Calculated properties

crystal & symmetry & functional & volume [Å³ per atom] \\
\hline
OsW2N & P63/mmc & r2SCAN & 12.5 \\
AlSi2C2N & P3m1 & HSE06 & 10.3 \\
Al2Ti5C3 MAX phase & - & r2SCAN & 13.2 \\
Ga2ZnCuBa8N8 & P-1 & optB86b-vdW & 22.0 \\